First-principles data

free-standing (001) slab of polar orthorhombic (Pca21) HfO2 with 6 cation layers, polar axis [001], (1×2) slab, 2 OH⁻/H⁺ adsorbed on the positive/negative faces and 1 Hf-site Si per 52 Å² cell, dopants in the first cation layer of the positively polarized face; one-shot HSE06 on r²SCAN+rVV10 orbitals and geometries (remark: not checked against measurements); silicon doping energy ΔE for film + SiO2 (α-cristobalite) → doped film + HfO2 (monoclinic) 0.348 eV per Si